Computed values

When fluorine substituting for oxygen in amorphous InGaZnO4 with a low density of 5.24 g/cm³ (at an O site originally bonded to Ga at 1.83 Å, Zn at 1.98 Å, In at 2.05 Å) is calculated with HSE06 (relaxed in HSE06) (remark: a learned potential made the glass; not checked against measurements; one site in one model; includes a lasting rearrangement of the glass), the trap depth E_c − E_t (1+/1−) is -0.15 eV. We ran HSE06 on interstitial H in amorphous In-Zn-O with an In/Zn atomic ratio of 1/1 (162-atom sample no. 3) (remark: a learned potential made the glass; not checked against measurements; the RPA puts such levels lower in energy) and found that its conduction band minimum minus the (+1/-1) transition level from the lowest formation energy over sites in each charge state (only the hydride included for -1) is -1.32 eV and its E_C − ε(+1/-1) with each charge state at its lowest-energy site is -1.09 eV.